Computed values

formula, space group, case, functional, remark, result
Sc3Te4, I-43d, -, r2SCAN, -, lowest optical phonon at the zone centre (negative if imaginary) -101.3 cm⁻¹
C14H24Ge2, C2/m, at 2 gigapascals, PET-MAD-S 1.6+D3(BJ) (machine-learned potential), -, volume 8.6 Å³/atom
perovskite Ti3AlN, -, uniaxial strain ε = +3.6% along [001], BLYP, -, "uniaxial stress, positive in tension 1.474 GPa"
Cr2NiZn, P4/mmm, -, PET-OMat-S (machine-learned potential), -, shear modulus (Hill average) 47.10 GPa; Young's modulus (Hill average) 121.5 GPa; highest zone-centre vibration of the computed cell 292.1 cm⁻¹; Poisson's ratio (Hill average) 0.290
RuFeP4, P2/m, (001)-plane biaxial strain: +2%, rMS-RPBEl, -, theoretical smallest direct gap 0.703 eV
Zr8MnNi, C2/m, uniaxial strain ε = +0.75% along [010], r2SCAN, -, "density of states within about 0.2 eV of the Fermi level 1.116 states/eV per atom; energy relative to the unstrained cell 0.613 meV/atom; uniaxial stress, positive in tension 1.042 GPa"
BiAgSeTe, R-3m, -, GAM, -, mean electron effective mass 0.14 m_e
Fe2ZnAl, I4/mmm, spins alternating (110) planes, LDA, -, net magnetic moment 0.22 μB/atom
Sr2ScAuO6, Fm-3m, -, HSE06, -, theoretical smallest direct gap 3.155 eV
pyrite-type platinum diphosphide, -, -, optB88-vdW, -, theoretical band gap 0.97 eV
H3CdSBr3, P1, -, LDA, doubtful, hole mass (harmonic mean over directions) 0.923 m_e
Co2Pd6Ni, Fmmm, (001)-plane biaxial strain: -0.75%, r2SCAN, -, "density of states within about 0.2 eV of the Fermi level 0.791 states/eV per atom; spin polarisation near the Fermi level -60.73 %; largest spin moment on one atom 2.237 μB; energy relative to the unstrained cell 0.964 meV/atom; mean in-plane stress, positive in tension -1.471 GPa"